Calculated properties

## Sn(100)/MoN(10−11) (δ-MoN type) interface
r2SCAN+rVV10 results
work of separation: 2.10 J/m²
work of adhesion (at most twice the metal's surface energy): 1.19 J/m²
contact angle: 0 degrees
spacing: 2.18 Å

## Im-3m Ra(100)/R-3m BaTiF6(10-10) interface
r2SCAN+rVV10 results
shortest distance across: 2.67 Å
interface dipole: -1.95 eV

## junction between InGaAs (75% In) and InAsP (75% P) grown on GaSb(001)
HSE06 + SOC results
electron barrier from the first layer into the second: 0.351 eV
hole barrier from the first layer into the second: 0.225 eV
calculated first layer's gap: 0.194 eV
calculated second layer's gap: 0.769 eV

## R3m InSe(0001)/Cmcm CaSO4(100) interface
r2SCAN+rVV10 results
work of separation: 0.23 J/m²
shortest distance across: 3.14 Å
interface dipole: -0.05 eV

## Ni(111) on CaWO4(001) (scheelite structure)
r2SCAN+rVV10 results
remark: this method failed a lab check: a work of adhesion's change between two substrates
work of separation: 0.86 J/m²
work of adhesion (at most twice the metal's surface energy): 0.86 J/m²
contact angle: 131 degrees

## Y0.9Al0.1O1.5 on 4H-SiC
dielectric-dependent PBE0 results
remark: a learned potential made the glass
calculated insulator gap: 5.843 eV

## diamond(100)/Pt3Sn interface
DFT-r2SCAN results
interface energy: 4.47 J/m²

## Ga0.7Y0.3O1.5 on 4H-SiC
r2SCAN with hybrid band edges results
remark: a learned potential made the glass
hole barrier: 2.311 eV

## In0.8La0.2O1.5 on 1L MoTe2
r2SCAN with hybrid band edges results
remark: a learned potential made the glass; this method failed its lab check
electron barrier: 0.03 eV
hole barrier: 1.776 eV

## Au(001)/Pd2Si(10−11) (Fe2P type) interface
r2SCAN+rVV10 results
work of separation: 2.37 J/m²
work of adhesion (at most twice the metal's surface energy): 2.37 J/m²
contact angle: 46 degrees
spacing: 1.68 Å

## 6H-SiC(000-1)/TaGe2 interface
DFT-r2SCAN results
interface energy: 2.33 J/m²

## Fd-3m Pd13Te3(100)/P4/mmm Ba2Nb5O9(001) interface
r2SCAN+rVV10 results
work of separation: 1.56 J/m²
shortest distance across: 2.20 Å
contact potential: 2.69 eV

## Fm-3m Ag(100)/Pmmn Cu3Sn(001) interface
r2SCAN+rVV10 results
work of separation: 1.82 J/m²
shortest distance across: 2.55 Å
contact potential: -0.31 eV

## film of F-43m GaP(110) on P-4m2 AlGaAs2(100) [zincblende (110)]
r2SCAN+rVV10 with dielectric-dependent hybrid r2SCAN band edges results
remark: not checked against measurements
valence offset (film less substrate): -0.24 eV
conduction offset (film less substrate): 0.21 eV

## I-42d CuAlTe2(110)/Pm-3m RbCaF3(110) interface
r2SCAN+rVV10 results
work of separation: 0.83 J/m²
shortest distance across: 1.76 Å
interface dipole: 1.38 eV

## As in place of Si at the interface of PtSi(001) on Si(001), 0.84×10¹⁴ per cm²
DFT-r2SCAN results
remark: a nearly equal site gives another shift; the Fermi level reaches a band edge; an idealized interface; this method failed its lab check
shift of the electron barrier (doped less clean): -0.15 eV